Computed values

formula; system; theory; N 2p contribution to the orbital from which the electron is removed in vertical ionisation [%]; S 3p contribution to the orbital from which the electron is removed in vertical ionisation [%]; H 1s contribution to the orbital from which the electron is removed in vertical ionisation [%]; C 2p contribution to the orbital from which the electron is removed in vertical ionisation [%]; root-mean-square orbital radius r_rms of the electron removed by vertical ionization [angstrom]
gaseous S(NHMe)(NEtMe); name: (ethylmethylamido)(methylamido)sulfur; ωB97M-V//ωB97X-D3(BJ); 55; 27; 11; 4; 1.9